DFT results

1. O6 Ru1 Sc1 Sr2 (R-3), neutral Li_i, 30-site supercell: vdW-DF-C09 (remark: not the ground state) total spin moment per cell 7.989 μ_B, maximum local spin moment 1.668 μ_B
2. A15 Nb3Pt (Pm-3n), Rh substituting for Pt, 1 in 8: optB88-vdW electronic DOS in a window of about ±0.4 eV centered on the Fermi energy 1.108 states/eV per atom
3. Al2 Co1 Pd6 (Fmmm): DFT-PBEsol volume per atom 14 Å³ per atom
4. Li2 Na2 Pb1 Sb2 (R-3m), (10-11) surface, film 8.4 angstroms in thickness: DFT-HSE06 ionization energy 4.0 eV